Simulation summary

PBEsol predicts that KLaTi2O6 (Amm2) has a calculated band gap E_g of 1.9 eV.

r²SCAN predicts that hafnium zirconium titanium oxide (HfZrTi2O8) (C222) (+1% biaxial strain in the (100) plane) has an elastic strain energy of 1.510 meV per atom and an avg. in-plane stress (+ = tension) of 2.070 GPa.

PBE gives tantalum tungsten nitride (TaWN2) (P3m1) (+4.5% biaxial strain in the (0001) plane, other dimensions held) a mean nearest-neighbor separation of 2.015 Å, a shortest Ta nearest-neighbour distance of 2.025 Å and a longest Ta bond length in the first coordination shell of 2.128 Å.

revPBE predicts that potassium niobium oxide (KNbO3) (Amm2) (+1.5% shear strain between [001] and [010]) has an elastic strain energy of 0.021 meV per atom and a tangential stress of 0.056 GPa.

PBEsol gives intermetallic Au4PbBi (F-43m) (remark: doubtful: it includes the strain energy of another functional's geometry) a heat of formation of 0.0 eV per atom.

PBEsol predicts that barium zirconium titanium oxide (Ba3ZrTi2O9) (P4/mmm) (+3% shear strain between [110] and [001]) has an elastic strain energy of 3.977 meV per atom and a tangential stress of 3.197 GPa.

PET-OMat-S (machine-learned potential) gives lanthanum gold cobalt germanide (LaAuCoGe2) (I-4m2) a c44 of 56.63 GPa.

PET-OMat-S (machine-learned potential) predicts that iron palladium boride (FePdB2) (Imma) (remark: without LO-TO splitting) has a highest phonon wavenumber at q = 0 (without LO–TO splitting) of 730 cm^-1.